Crystal & Symmetry & Method & Energy of formation [eV per atom] \\
\hline
tetragonal TiIr$_4$Al$_5$ & P4/mmm & r2SCAN & -0.92 \\